crystal & functional & remark & base-10 logarithm of the high-pressure limiting rate constant (in s⁻¹) at 200 °C & base-10 logarithm of the high-pressure limiting rate constant (in s⁻¹) at 300 °C & base-10 logarithm of the high-pressure limiting rate constant (in s⁻¹) at 400 °C \\
\hline
the gas-phase reaction Te(OEt)2 → TeH(OEt) + MeCHO & transition-state theory on PBE0-D3(BJ) & not checked against measurements & -5.8 & -2.4 & 0.0 \\
gas-phase reaction SeH(NMe2) → Se + HNMe2 & transition-state theory on r2SCAN-D4//PBE0-D3(BJ) & not checked against measurements; the saddle lies below the separated products; the products need a change of spin & -1.2 & 1.3 & 3.0 \\
the gas-phase reaction ZnMe(OtBu) → ZnMe(OH) + Me2C=CH2 & transition-state theory on r2SCAN-D4//PBE0-D3(BJ) & not checked against measurements & -12.0 & -7.5 & -4.3 \\
gas-phase reaction As(OiPr)3 → AsH(OiPr)2 + Me2CO & transition-state theory on r2SCAN-D4//PBE0-D3(BJ) & not checked against measurements & -7.2 & -3.6 & -1.1 \\
gas-phase reaction SiH3(NHEt) → SiH4 + HN=CHMe & transition-state theory on CCSD(T)//PBE0-D3(BJ) & not checked against measurements & -23.1 & -16.8 & -12.4 \\
gas-phase reaction Mo(NEt2)5 → MoH(NEt2)4 + EtN=CHMe & transition-state theory on ωB97M(2)//PBE0-D3(BJ) & not checked against measurements & -5.0 & -1.8 & 0.5 \\
gas-phase reaction SbH2(NHMe) → SbH3 + HN=CH2 & transition-state theory on CCSD(T)//PBE0-D3(BJ) & not checked against measurements & -20.9 & -15.0 & -10.8 \\
gas-phase reaction Si(tBu)(NMe2)3 → SiH(NMe2)3 + Me2C=CH2 & transition-state theory on ωB97M(2)//PBE0-D3(BJ) & not checked against measurements & -27.7 & -20.7 & -15.7 \\
the gas-phase reaction Ge(OEt)4 → Ge(OH)(OEt)3 + C2H4 & transition-state theory on ωB97M(2)//PBE0-D3(BJ) & not checked against measurements & -14.5 & -9.5 & -5.9 \\
gas-phase reaction V(NMe2)4 → VH(NMe2)3 + MeN=CH2 & transition-state theory on r2SCAN-D4//PBE0-D3(BJ) & not checked against measurements; the saddle lies below the separated products & -9.1 & -5.1 & -2.2 \\
gas-phase reaction P(nPr)3 → PH(nPr)2 + propene & transition-state theory on r2SCAN-D4//PBE0-D3(BJ) & not checked against measurements & -16.3 & -11.0 & -7.3 \\
the gas-phase reaction Sc(vinyl)3 → ScH(vinyl)2 + C2H2 & transition-state theory on CCSD(T)//PBE0-D3(BJ) & not checked against measurements; the saddle lies below the separated products & -4.4 & -0.6 & 1.6 \\